Simulation summary

crystal & system & method & reaction entropy ΔS$_r$ (298 K, 1 bar) [J/(mol K)] & ΔZPE of reaction [kJ mol⁻¹] \\
\hline
gas-phase reaction CH3CH2OH + SiH(OSiH3)3 → H2 + Si(OSiH3)3(OCH2CH3) & second reactant: a molecular model of a hydride; surface modeled: silica & ωB97X-D3(BJ) & -48.7 & -18.8 \\